Simulation summary

Task: estimate the transition-state theory on rev-vdW-DF2//r2SCAN+rVV10 result for the reaction C4H9S* + NH3 → BuSH + NH2* at a full inhibitor layer of butanethiol (bound by BuSH → C4H9S* + ½ H2; 5.7 per nm²) on bare Ru(0001) (1.57 nm² cell, gas at 10 Pa) (remark: r2SCAN+rVV10 missed its lab check on layers' densities and losses; a higher saddle may lie on the way; includes a rearrangement of the surface).
Answer: Ea(from adsorbed state, 250 °C) in the Arrhenius rate law 1.14 eV and log10(k/s⁻¹) from the adsorbed state at 250 °C 2.0

Q: What does transition-state theory on r2SCAN+rVV10 give for the reaction HfCl4 → HfCl3* + Cl* at a full inhibitor layer of HCOOH (bound by HCOOH → CHO2* + ½ H2; 7.4 per nm²) on clean W(110) surface (1.48 nm² cell, gas at 10 Pa) (remark: not checked against measurements; the inhibitors move aside, over an unknown barrier; with estimated vibrations)?
A: The Ea(from adsorbed state, 250 °C) in the Arrhenius rate law is 1.23 eV, the log10 of the pre-exponential factor for the reaction from the adsorbed state in s⁻¹ at 250 °C is 13.1, the log10(k/s⁻¹) from the adsorbed state at 250 °C is 1.3, the lg(k_rev/s⁻¹), T = 250 °C is 6.4 and the log10 of the forward turnover frequency in s⁻¹ at 250 °C, neglecting the reverse reaction is 1.2.